DFT results

1. Ti2TaC (space group P63/mmc): PBEsol V/N 13.9 Å³ per atom
2. monoclinic ordered Mg0.25Hg0.5Zn0.25Se (space group C2): HSE06 theoretical electronic band gap 1.38 eV